DFT results

amorphous InGaZnO4 with a low mass density of 4.75 g cm⁻³, Ga atom (bonded to 4 O; 3.72 Å from the defect) at an O vacancy holding two H (charge 0; as two H on metals; the missing O was bonded to 2 In, 1 Ga and 1 Zn; nearest metals In at 2.0 Å, Ga at 2.3 Å, In at 2.5 Å, Zn at 2.5 Å and Zn at 3.4 Å) by HSE06 on r2SCAN geometries (remark: such values missed their lab check; a learned potential made the glass) => quadrupole interaction constant C_Q of the ⁷¹Ga nucleus -26.4 MHz